orthorhombic Fe10TbSi2 (#71); DFT-PBE; formation enthalpy -0.24 eV/atom